With r²SCAN on r²SCAN+rVV10 geometries, we obtain for a slab model of the orthorhombic Pbcn HfO2 (111) surface (free-standing, 5 cation layers) (clean surfaces, biaxial strain ε = +1.5%, indices of the 4.9 × 5.7 × 5.2 Å bulk cell) (remark: not checked against measurements) a surface energy (mean of both faces, relative to the equally strained crystal) of 1.5 J/m², an energy relative to the bulk monoclinic (P21/c) phase without strain of 562.8 meV per cation, an energy of the equally strained crystal that it was cut from relative to the bulk monoclinic (P21/c) phase without strain of 104.5 meV per cation and a magnitude of the difference between its faces' vacuum levels of 0.00 eV.